DFT results

Q: What does VASP (PBE) give for rhodium homoepitaxy on the (100) surface at a growth temperature of 470 K and a growth rate of 0.01 ML/s?
A: The terrace barrier is 0.800 eV, the descent barrier is 1.03 eV, the log10 of the islands per cm² is 12.53, the seed left bare at 1 ML is 31.4 % and the atoms swapped into the seed is 0.0 %.

Q: What does DFT-PBE give for the Cu overlayer formed on Rh(100) at T = 410 K and F = 0.05 ML s⁻¹?
A: The terrace barrier is 0.592 eV and the descent barrier is 0.484 eV.

Q: What does VASP (PBE) give for copper homoepitaxy on the (100) surface at a growth temperature of 380 K and a growth rate of 0.5 ML/s?
A: The terrace barrier is 0.547 eV, the log10 of the islands per cm² is 12.51, the seed left bare at 1 ML is 27.7 % and the atoms swapped into the seed is 0.0 %.

Task: estimate the VASP (PBE) result for the Au overlayer formed on Pd(100) at T = 342 K and F = 0.05 ML s⁻¹.
Answer: terrace barrier 0.601 eV, descent barrier 0.497 eV, log10 of the islands per cm² 12.53, seed left bare at 1 ML 2.55 % and atoms swapped into the seed 0.0 %

Task: estimate the DFT-PBE result for Pd on Pd(100), at 325 K and 0.02 ML/s.
Answer: terrace barrier 0.730 eV and descent barrier 0.856 eV

Task: estimate the VASP (PBE) result for the Ag overlayer formed on Pd(100) at T = 260 K and F = 0.05 ML s⁻¹.
Answer: terrace barrier 0.474 eV, descent barrier 0.469 eV, log10 of the islands per cm² 12.77, seed left bare at 1 ML 20.4 % and atoms swapped into the seed 0.0 %